Calculated properties

We ran SevenNet-0 (machine-learned potential) on Au substituting for Zn (next to 6 Cu, 2 Pd and 4 Zn) in PdCu5Zn6 (C2/m) (1 in 18) and found that its substitutional energy is 0.1 eV.

We ran TASK on Sc5Se8 (C2/m) and found that its electronic DOS in a window of about ±0.4 eV centered on the Fermi energy is 0.350 states/eV per atom.

When SnSiGeSe6 (C2) is calculated with DFT (r2SCAN), the mean atomic volume is 29 Å^3/atom.

We ran HSEsol on the (110) surface of AmP (Fm-3m) (10.0 Å film) and found that its magnetization M is 3.0 μB per atom.